Computed values

Compound  Symmetry  Theory  Result
cubic Ag3V  Pm-3m  DFT-HSE06  lowest ω_opt(Γ) (< 0 if imaginary) 104.9 cm⁻¹
trigonal WTiSi2C4  P3m1  DFT-r2SCAN  DOS within ~0.2 eV of E_F 0.358 states/eV per atom